First-principles data

formula & space group & theory & spectral reflectance R(λ) at 450 nm [%] & spectral reflectance R(λ) at 550 nm [%] & spectral reflectance R(λ) at 633 nm [%] & spectral reflectance R(λ) at 650 nm [%] \\
\hline
Rh5Sn & Cmmm & DFT (r2SCAN) & 67 & 68 & 71 & 72 \\
La1 O6 Pt1 Sr2 & Fm-3m, cubic & DFT (r2SCAN) & 13 & 10 & 11 & 11 \\
Mo5B3 & I4/mcm & DFT (r2SCAN) & 46 & 53 & 61 & 63 \\
As3 In4 S1 & I-42m, tetragonal & r2SCAN+rVV10 & 35 & 28 & 22 & 21 \\
ordered Y2Mg0.5Zn0.5Al & R-3m, rhombohedral & DFT (r2SCAN) & 56 & 56 & 57 & 57 \\
BaMg2PtAl & P4/mmm & DFT (r2SCAN) & 49 & 49 & 47 & 47 \\
Rh2CuSn & P4/mmm & DFT (r2SCAN) & 51 & 51 & 53 & 53 \\
Mo1 Pd2 Si3 & Pmc21, orthorhombic & DFT (r2SCAN) & 45 & 46 & 46 & 46 \\
B1 Cr1 Nb1 & Pnma, orthorhombic & DFT (r2SCAN) & 53 & 55 & 54 & 55 \\
Au4 Ca1 Sc1 & P4/mmm, tetragonal & DFT (r2SCAN) & 43 & 50 & 44 & 45 \\
Ga1 Tm1 Zn1 & P63/mmc, hexagonal & DFT (r2SCAN) & 39 & 48 & 60 & 61 \\
YZr3Ir2 & Pmc21 & DFT (r2SCAN) & 44 & 47 & 49 & 49 \\
Ag1 Sb2 Te3 & Immm, orthorhombic & r2SCAN+rVV10 & 78 & 79 & 78 & 77 \\
FeRuIrAl & F-43m & DFT (r2SCAN) & 62 & 55 & 54 & 53 \\
Au1 Ca2 Ge4 Ni3 & P-4m2, tetragonal & DFT (r2SCAN) & 44 & 53 & 60 & 61 \\
Cu1 Y2 Zn2 & Immm, orthorhombic & DFT (r2SCAN) & 50 & 65 & 64 & 65 \\
C1 Fe1 Ru2 Zr1 & P4/mmm, tetragonal & DFT (r2SCAN) & 54 & 54 & 54 & 54 \\
In1 Pd1 Zr1 & P63/mmc, hexagonal & DFT (r2SCAN) & 53 & 55 & 58 & 57 \\
Ge3 La2 Pd1 & Fmmm, orthorhombic & DFT (r2SCAN) & 45 & 47 & 48 & 48 \\
SrPt2Ge & Pnma & DFT (r2SCAN) & 49 & 49 & 46 & 46 \\
Ac1 Ag4 Cd2 & I4/mmm, tetragonal & DFT (r2SCAN) & 56 & 61 & 66 & 67 \\
Ni2CuZn8 & C2/m & DFT (r2SCAN) & 63 & 61 & 62 & 62 \\
La3Mg7Ag4 & C2/m & DFT (r2SCAN) & 59 & 66 & 69 & 69 \\
N4 Nb3 Ti1 & Pm-3m, cubic & DFT (r2SCAN) & 80 & 89 & 90 & 90 \\